First-principles data

LaAlSe$_3$ (lanthanum aluminum selenide) (Pm$\bar{3}$m) | DFT (LDA) | density of states within about 0.2 eV of the Fermi level: 0.200 states/eV per atom
intermetallic FeCo$_4$Ni$_8$ (C2/m), at p = 8 GPa | DFT-HSE06 | magnetic moment: 1.29 μB/atom
Ba$_2$TiSTe$_2$Se (Immm), at the lattice parameters of Ba$_2$ZrSTe$_2$Se | MS-PBEl | density of states within about 0.2 eV of the Fermi level: 0.172 states/eV per atom
alpha-silver gallate (R$\bar{3}$m), +2.25% (0001) biaxial strain | TPSSh | computed smallest direct gap: 2.769 eV | energy relative to the unstrained cell: 10.38 meV/atom | mean in-plane stress, positive in tension: 6.238 GPa [experimental value: unstrained AgGaO2 (β, cristobalite structure, Pna21): band gap = 2.18 eV]
SnSi$_7$ (tin silicide) (P$\bar{4}$m2), at the lattice parameters of GeSi$_7$ | SevenNet-0 (machine-learned potential) | lowest optical phonon at the zone centre (negative if imaginary): 93.44 cm⁻¹
Nb$_3$MoAs$_6$ (niobium molybdenum arsenide) (Cm), at p = 9 GPa | DFT-HSE06 | density of states within about 0.2 eV of the Fermi level: 0.248 states/eV per atom
Cs$_2$NiF$_4$ (cesium nickel fluoride) (I4/mmm) | HSEsol | volume: 17.9 Å³/atom
LiCa5Ag5Sn (Imm2) | DFT-r2SCAN | density of states within about 0.4 eV of the Fermi level: 0.507 states/eV per atom
LaMo$_2$SiGeC (P4mm) | PET-OMat-S (machine-learned potential) (remark: without LO-TO splitting) | highest zone-center phonon: 500 cm-1
ZrB2C (R-3m), on the lattice of UB2C | DFT-HSE06 | density of states within about 0.4 eV of the Fermi level: 0.260 states/eV per atom
Nb$_2$TiCrN$_4$ (niobium titanium chromium nitride) (Imma) | SevenNet-l3i5 (machine-learned potential) | bulk modulus: 260 GPa
InCuTiCl$_6$ (indium copper titanium chloride) (P312), -1.5% (0001) biaxial strain | PBEsol+DMFT | computed band gap: 0.00 eV
intermetallic EuPt$_4$Ag (F$\bar{4}$3m) | DFT-PBEsol (remark: not the ground state) | bulk modulus: 176 GPa
La5As3 (P63/mcm) | DFT-PBEsol | density of states within about 0.4 eV of the Fermi level: 0.981 states/eV per atom
MgCaSTe (Amm2) | MS-B86bl | hole mass (harmonic mean over directions): 0.402 m_e
Ca$_2$CrP$_3$ (calcium chromium phosphide) (P$\bar{1}$) | DFT-r2SCAN (remark: without LO-TO splitting) | highest zone-center phonon: 475 cm-1
Sn$_2$Ge$_2$SSe$_3$ (Cmmm) | revTPSS (remark: doubtful: it includes the strain energy of another functional's geometry) | formation energy: -0.33 eV/atom
KGaBr6 (P1), -1% uniaxial strain along [001] | DFT-PBEsol | computed smallest direct gap: 2.231 eV
C$_{26}$H$_8$Br$_2$F$_{14}$N$_2$O$_4$ (P$\bar{1}$) | r2SCAN+D3(BJ) | computed band gap: 1.94 eV
YSc2In2N5 (C2/m) | MACE-MPA-0 (machine-learned potential) | transverse speed of sound in a polycrystal: 4.100 km/s | elastic Debye temperature: 579.7 K
CaInGaTe$_4$ (calcium indium gallium telluride) (I$\bar{4}$) | DFT-HSE06 | computed band gap: 1.27 eV
double perovskite Cs$_2$AgAsCl$_6$ (Fm$\bar{3}$m), at the lattice parameters of Cs$_2$AgSbCl$_6$ | M05-2X | computed band gap: 4.61 eV
Ta3B4 (Immm), +4.5% shear strain between [100] and [001] | DFT-r2SCAN | density of states within about 0.2 eV of the Fermi level: 0.242 states/eV per atom | energy relative to the unstrained cell: 13.73 meV/atom | shear stress: 9.411 GPa
AuCd-type NbPt | DFT-PBEsol | volume: 15.9 Å³/atom
intermetallic Y$_3$Cd$_4$Al$_2$ (C2/m) | DFT-r2SCAN | mean distance from the Cd site to its 3 nearest neighbours: 2.780 Å
Ag$_2$ZnSiO$_4$ (Pc), -0.8% (001) biaxial strain | DFT-HSE06 | computed smallest direct gap: 2.372 eV
TlGeSbBr$_6$ (P312) | HSE12s | volume: 37.1 Å³/atom
tellurium (P4$_1$) | HSEsol | computed band gap: 0.57 eV [experimental value: Te (helical chains): band gap = 0.33 eV]
MgNi2O5 (Cmcm), spins alternating (110) planes | DFT-r2SCAN | density: 3.613 g/cm³ | mean distance to the nearest neighbour: 1.771 Å
Zr$_2$Ti$_2$Ge$_3$ (zirconium titanium germanide) (C2/m) | DFT-PBEsol | density of states within about 0.2 eV of the Fermi level: 0.626 states/eV per atom
intermetallic Pt$_2$RhCo$_4$Ni (P4/mmm) | MACE-MPA-0 (machine-learned potential) (remark: without LO-TO splitting) | highest zone-center phonon: 228 cm-1
Ni$_2$AgS$_4$ (nickel silver sulfide) (P2/m) | PET-OMAD-S (machine-learned potential) | volume: 16.5 Å³/atom